Compound; Symmetry; System; Method; Remark; Result
diamond-cubic germanium; -; interstitial H, at the measured lattice, charge +1, D3d symmetry, local vibrational mode: the highest of 2, an asymmetric Ge-H-Ge stretch; r2SCAN; -; "KE(defect H)/KE(mode) 0.99; displacement angle θ relative to ⟨111⟩ (defect H) 0 deg"
α-alumina; -; O–H complex (O_i–H_i), charge -1, C1 symmetry, local vibrational mode: the 5th highest of 5; r2SCAN; may lie within the host's longitudinal optical band; "squared amplitude of the normalised mass-weighted eigenvector on one O atom at a distance of 0.99 Å from the defect H 0.17; KE(defect O)/KE(mode) 0.16; mode kinetic energy fraction on O at 2.14 Å from the defect's O 0.12; fractional contribution to the mode kinetic energy from an O atom in the neighbourhood of the defect 0.09; KE(defect H)/KE(mode) 0.06; mode kinetic energy fraction on O at 2.23 Å from the defect's O 0.03"
4H-silicon carbide; -; O–N complex (O_i–N_i), 4H polytype, charge +1, Cs symmetry, local vibrational mode: the 3rd highest of 5 found about its light atoms, shared by the defect's N and O; r2SCAN; -; "KE(defect O)/KE(mode) 0.34; KE(defect N)/KE(mode) 0.22; fractional contribution to the mode kinetic energy from a C neighbour 1.44 Å away from the N of the defect 0.15; fractional contribution to the mode kinetic energy from a C neighbour 1.45 Å away from the O of the defect 0.12; fractional contribution to the mode kinetic energy from a Si neighbour 1.63 Å away from the N of the defect 0.05; fractional contribution to the mode kinetic energy from a Si neighbour 1.68 Å away from the O of the defect 0.02"
zinc-blende InP; F-43m; N on P's site next to O on P's site, charge 0, Cs symmetry, local vibrational mode: the 3rd highest of 6, mainly a stretch of In-N; r2SCAN; -; "KE(defect N)/KE(mode) 0.86; KE(defect O)/KE(mode) 0.05; squared amplitude of the normalised mass-weighted eigenvector on one In atom at a distance of 2.27 Å from the defect N 0.03; displacement angle θ relative to ⟨111⟩ (defect N) 5 deg"